Computed values

[r²SCAN] Ti₃Ca₄O₁₀ (010) in Pbca: γ_surf = 1.06 J/m^2
[r²SCAN] BiMg₂N (010) in Cmcm: γ_surf = 0.29 J/m^2
[r²SCAN] UCa₂O₅ (001) in P2₁/c: γ_surf = 0.87 J/m^2
[r²SCAN] Mn3Ru in Fm-3m, (331) surface: γ_surf = 2.02 J/m^2
[GGA-PBEsol] Ti₃N₂ (101̄4) in R3̄c: γ_surf = 2.63 J/m^2
[r²SCAN] C15 Co₂Zr (110): γ_surf = 2.43 J/m^2
[r²SCAN] Ga(IO3)3 in P63, (10-11) surface (remark: may be polar): γ_surf = 0.68 J/m^2
[r²SCAN] Al₃Sc₅ (100) in C2/m: γ_surf = 1.43 J/m^2
[r2SCAN+rVV10] LaLi₃As₂ (011̄2) in P3̄m1: γ_surf = 0.84 J/m^2
[r²SCAN] kappa-phase Mo₄Zr₉B (202̄1): γ_surf = 2.11 J/m^2
[r²SCAN] nine-layer rhombohedral RuBaO₃ (101̄0): γ_surf = 0.98 J/m^2
[r2SCAN+rVV10] trigonal Te in P3121, (02-21) surface: γ_surf = 0.29 J/m^2
[r2SCAN+rVV10] MgCN₂ (011̄2) in R3̄m: γ_surf = 0.69 J/m^2
[r²SCAN] ZnAgZr (0001) in P6₃/mmc: γ_surf = 1.56 J/m^2
[r²SCAN] MnCu₂Te₃ (031) in Fdd2: γ_surf = 0.24 J/m^2
[r²SCAN] russellite WBi₂O₆ (120) (remark: perhaps lowered by a distortion): γ_surf = 0.68 J/m^2
[r²SCAN] Hf6Co16Ge7 in Fm-3m, (111) surface: γ_surf = 2.13 J/m^2
[r2SCAN+rVV10] La₃Li₄Sb₄ (121) in Immm: γ_surf = 0.76 J/m^2
[r²SCAN] Cd₃NaO₄ (100) in Pm3̄m: γ_surf = 0.67 J/m^2
[r²SCAN] BiAl₂P (112) in I4̄2d: γ_surf = 0.79 J/m^2
[r²SCAN] Fe₇Mn₆ (202̄5) in R3̄m: γ_surf = 2.21 J/m^2
[r²SCAN] double perovskite NbInSr₂O₆ (101̄) in P2₁/c: γ_surf = 1.27 J/m^2
[r²SCAN] NiCoSi₄ (201) in P4/mmm, no spin: γ_surf = 1.71 J/m^2
[r²SCAN] HgCu₂SiTe₃Se (010) in Cm: γ_surf = 0.44 J/m^2
[r²SCAN] schafarzikite-type MnSb₂O₄ (110): γ_surf = 0.30 J/m^2
[r²SCAN] ordered AlSb₀.₅P₀.₅ (113) in P4̄m2: γ_surf = 0.79 J/m^2
[r²SCAN] Fe2CuGe2 in Pnma, (100) surface: γ_surf = 1.42 J/m^2
[r2SCAN+rVV10] defect chalcopyrite Ga₂HgTe₄ (100): γ_surf = 0.48 J/m^2
[r2SCAN+rVV10] HfAgRbSe₃ (211̄) in P2₁/m: γ_surf = 0.42 J/m^2
[r²SCAN] Au3In in Pmmn, (021) surface (remark: perhaps lowered by a distortion): γ_surf = 0.60 J/m^2
[r²SCAN] TaCu₃Te₂Se₂ (130) in Cmm2: γ_surf = 0.57 J/m^2
[r2SCAN+rVV10] In₄Se (321) in I4/m: γ_surf = 0.44 J/m^2